DFT results

compound & symmetry & system & functional & calculated band gap [eV] \\
\hline
MgSc2O4 & I4/mmm, tetragonal & with the lattice vectors of MgY2O4 & r2SCAN & 2.5 \\
InGaPAs & P3m1 & - & LDA & 0.2 \\